compound; theory; remark; forward activation energy from the local minimum immediately preceding the transition state [eV]; reverse barrier from the local minimum just after the transition state [eV]
reaction Hf(NH3)Cl4* → Hf(HCl)(NH2)Cl3* on HfN(100); non-spin-polarized r2SCAN+rVV10//rev-vdW-DF2 in VASP; "the same calculation in rev-vdW-DF2 missed its lab check; these minima needn't be the lowest"; 0.559; 0.014